DFT results

Within r²SCAN, RuCo2Pt5Ni2 in P2/m (remark: doubtful) is found to have a softest optical mode frequency at q = 0 (negative if unstable) of 56.18 1/cm.
ScPd6Si2 in P-62m was studied in PET-MAD-S 1.6 (machine-learned potential), where its softest optical mode frequency at q = 0 (negative if unstable) equals 22.28 1/cm.